Calculated properties

r²SCAN+rVV10 run on SnZrS2Se2 (space group Pm, #6), I_Se (next to 2 Sn and 1 Zr), 1 in 8 (remark: doubtful: it includes the strain energy of another functional's geometry) finished: substitution energy E_sub = -0.56 eV
PBE0@PBE run on magnesium fluoride (MgF2) (space group Pa-3, #205), (001) slab, 5.0 Å film finished: electron affinity = 1.90 eV
r2SCAN run on InAlN2 (space group P4/mmm, #123) finished: volume per atom = 10.7 Å³ per atom
PBE run on L12 GaPt3 finished: lattice constant a = 3.941 Å, D_calc = 17.76 g/cm³, mean nearest-neighbour distance = 2.787 Å, mean interatomic distance between platinum and its 12 nearest neighbouring atoms = 2.787 Å [experimental value: a = 3.892 Å (γ', AuCu3 type)]
PBEsol run on SnBa (space group Cmcm, #63), (100) slab, 8.1 Å film finished: D(E) averaged from about 0.2 eV below to about 0.2 eV above E_F = 1.110 states/eV per atom
PBE run on ZnHfO3 (space group R3c) (remark: doubtful: it includes the strain energy of another functional's geometry) finished: E_form = -2.56 eV per atom
SevenNet-l3i5 (machine-learned potential) run on MoCrCN (space group P3m1, #156) finished: lowest Γ-point phonon frequency excluding acoustic modes (imaginary reported as negative) = 123.2 1/cm
HSEsol run on SnCa4Sr2GeO2 (space group Cmmm, #65) (remark: doubtful: it includes the strain energy of another functional's geometry) finished: formation energy referenced to the P4/mmm phases of Sr6SnGeO2 and Ca6SnGeO2 = 21.65 meV/atom